Task: estimate the r2SCAN+rVV10 result for Rb3Fe2Se4 [Pnma].
Answer: largest local spin moment inside an integration sphere 3.47 Bohr magnetons and E(best non-AM order) − E(best AM order) -5.7 meV per magnetic atom

Q: What does r2SCAN meta-GGA give for CoPtZn2 [Fm-3m]?
A: The size of the spin moment per cobalt atom with spin-orbit interaction included is 1.62 Bohr magnetons.

Task: estimate the r2SCAN meta-GGA result for Ba3Pd4As4 [C2/m].
Answer: computed band gap 0.0 eV

Q: What does r2SCAN meta-GGA give for NiPt2In4 [R-3m]?
A: The unscreened Drude plasma frequency ħω_p is 5.96 eV, the minimum unscreened plasma energy over polarizations is 5.59 eV, the lowest plasmon energy ħω_pl is 11.86 eV, the plasmonic quality factor −ε1/ε2 at 633 nm is 0.63, the solar absorptivity of the opaque material is 30 % and the luminous transmittance T_lum for a 10 nm thin film is 28 %.